CrVO4-type indium phosphate was studied in HSE06 (remark: or more), where its minimum same-k energy spacing from the lowest conduction band to the next near the conduction band minimum in HSE06 equals 3 eV.
Within HSE06, AcAgO2 (R-3m) (remark: or more) is found to have a minimum same-k energy spacing from the lowest conduction band to the next near the conduction band minimum in HSE06 of 3 eV.